Calculated properties

diamond cubic silicon (space group Fd-3m, no. 227), In–vacancy pair (InSi–VSi), charge 0, spin 1/2, about C2h symmetry, nucleus: Si with 3 Si at 2.34 to 2.39 Å and 1 In at 2.86 Å, 3.81 Å from the atom with the most spin, mean of 4 alike by HSE06 (remark: sensitive to the k-mesh; rough, as it's sensitive to the k-mesh; the isotropic part lacks core polarization) → Fermi-contact hyperfine coupling a for silicon-29 -44.4 MHz, ²⁹Si anisotropic hyperfine parameter b (with A∥ = a + 2b) -6.42 MHz
surface reaction CH3O* → HCHO* + H* on the Si-terminated PtSi(011) surface (axes b < a < c) by optB88-vdW//rev-vdW-DF2 (remark: not checked against measurements) → ΔrE for separately adsorbed species 0.18 eV
HfO2 in the polar orthorhombic Pca2_1 structure with Al replacing 6.25% and Sc replacing 6.25% of the cations, charge-balanced by vacancies on 3.12% of the O sites, stress-free, one Hf28Al2Sc2O62 SQS, homogeneous ferroelectric reversal, oxygen shifting across the cation planes via the Pbcm phase by LDA (remark: not checked against measurements) → ΔEsw (switching barrier) 172.9 meV per formula unit, ΔE between final and initial polarization states, E_final − E_initial, with dopants kept on their original sites 30.9 meV per formula unit, ½ΔP on switching, c-axis component 77.3 μC/cm2
SiH3I(ads) → SiH3(ads) + I(ads) on Si-terminated RhSi(011) (MnP type, axes b < a < c) by optB88-vdW//rev-vdW-DF2 (remark: the same calculation in rev-vdW-DF2 missed its lab check; no saddle was found on the path) → E_max(proposed path) − E(gas-phase reactant) -0.58 eV
gas-phase reaction GeMe4 + NH3 → GeMe3(NH2) + CH4 by r2SCAN-D4//PBE0-D3(BJ) (remark: not checked against measurements; the barrier from the reactants' complex may be much higher) → ΔH‡ (298 K), one step, relative to separated reactants 215.6 kJ/mol
reaction Ir(acac)(CO)2* → Ir(CO)2* + acac* on Si-terminated IrSi(011) (axes b < a < c), acac: acetylacetonate by optB88-vdW//rev-vdW-DF2 (remark: the same calculation in rev-vdW-DF2 missed its lab check) → Ea from the adsorbed reactant 0.08 eV, transition-state energy relative to the gas-phase reactant -2.56 eV
hexacoordinate site on the (01-12) face of GaF3, reaction GaCl3* → Ga vacancy + GaCl3(g) at a top Ga atom (originally bonded to 6 F), cell area 2.01 nm² by rev-vdW-DF2//r2SCAN+rVV10 (remark: not checked against measurements; a state may be metastable) → E_des of the etch product 2.11 eV
B1-phase GaN with Lu occupying 16.7% of cation sites, 0 GPa, Ga40Lu8N48 quasirandom supercell, single configuration by r2SCAN+rVV10 (remark: this method missed its lab check) → ΔE relative to wurtzite 633.8 meV per formula unit
amorphous indium gallium zinc oxide with an atomic ratio of In:Ga:Zn = 1:2:1, O atom (neighbours Ga at 1.82 Å (which has 3 O), Zn at 1.93 Å (4 O), In at 2.08 Å (5 O); 2.62 Å from the defect) at an O vacancy holding one H (charge +1; as H on metal; the missing O was bonded to 1 In and 2 Ga; nearest metals Ga at 1.8 Å, In at 1.9 Å, Ga at 2.2 Å, Ga at 3.6 Å and Ga at 3.7 Å) by r²SCAN (remark: not checked against measurements; a learned potential made the glass; includes a lasting rearrangement of the glass; without the cell's charged background, about 0.2 eV higher per unit of positive charge; with the core hole its sign may differ) → ΔEB(O 1s, initial state) with respect to the pristine-film O average -0.17 eV, defect-induced initial-state shift in the O 1s binding energy of the same atom -0.58 eV
the gas-phase dissociation SiCl3(NSi2H6)⁺ → SiCl3 + NSi2H6⁺ (rearranged) by ωB97M-V//ωB97X-D3(BJ) (remark: not checked against measurements) → dissociation energy at 0 K 1.19 eV
GaN (gallium nitride) (space group P6_3mc, no. 186), B4 phase, fixed isotropic pressure 4 GPa, tensile axis [2-1-10], all other stresses relaxed, hydrostatic state as the reference for stress and strain by r²SCAN → bond distance r_Ga–N (bond with the largest elongation, ε_tensile = 25%) 2.119 Å, bond distance r_Ga–N (bond with the largest elongation, ε_tensile = 26.2%) 2.125 Å
ZnO, layered hexagonal, buckling suppressed by constraint, Be dopant on 8.33% of cation sites, 0 GPa, Zn44Be4O48 quasirandom supercell, single configuration by PBEsol (remark: not checked against measurements) → lattice constant a 3.338 Å, cell parameter c 4.556 Å